Computed values

We ran GFN1-xTB (tight binding) on ordered WS₀.₇₅Se₁.₂₅ (Cm) (uniaxial [010] strain of -1.5%) and found that its strain energy per atom is 2.468 meV per atom and its uniaxial stress σ (positive in tension) is -2.982 GPa.